r2SCAN meta-GGA run on hcp Ru(0001) / 3 atomic planes of Ta-terminated rock-salt TaN(111) / hcp Ru(0001) junction, stack listed bottom to top, 4:3:4 surface unit cells, maximum strain 0.3%, twist between close-packed rows of successive crystals 30° then 30° (remark: an idealized interface) finished: lower Ru/TaN interfacial interlayer spacing = 2.20 Å, d_min(Ru-N) between the bottom Ru and the TaN = 3.60 Å, d_min(Ru-Ta) between the bottom Ru and the TaN = 2.46 Å
r2SCAN meta-GGA run on the fcc Rh(111) / fcc Al(111) junction, listed from the bottom up, strained by up to 2.6%, close-packed rows parallel (remark: an idealized interface) finished: interlayer distance between the lower Rh and the upper Al = 1.94 Å, shortest Rh–Al distance across the interface between the lower Rh and upper Al slabs = 2.51 Å